Q: What does MPB, on r2SCAN with the gap of HSE06 give for monoclinic NbBa2Li3N4 in C2/c?
A: The smallest distance between the centers of two waveguides for 450 nm light is 506 nm.